Simulation summary

NbW5Ga2 [P-4m2, #115] by LAK (remark: doubtful: it includes the strain energy of another functional's geometry) -> formation energy referenced to the Pm-3n phases of W3Ga and Nb3Ga -12.47 meV atom⁻¹